formula  case  functional  remark  Mo 3d5/2 core-level binding energy (CLBE, Fermi-level reference, aligned to one measured peak) [eV]  XPS chemical shift of Mo 3d5/2 from the substrate component [eV]
Mo(110) surface with a 1/2 ML (2×1) oxygen overlayer in threefold sites  surface Mo atom (bonded to H, O and 10 Mo; 1.1 Å below the adsorbate-free surface's top heavy atom) beside reacted acetylacetone (enol) (split into C5H7O2 (on Mo) and H (on Mo)), coverage 0.89 × 10¹⁴ cm⁻²  RPBE ΔSCF on r2SCAN+rVV10 geometries  its lab check passed, but had no case like this; other products may be lower  228.08  0.19